Compound & Space group & Case & Theory & E$_{surf}$ [J/m2] \\
\hline
(010) Mg$_4$Se$_3$Te surface & Cm & 6.4 Å thick layer & PBEsol & 0.48 \\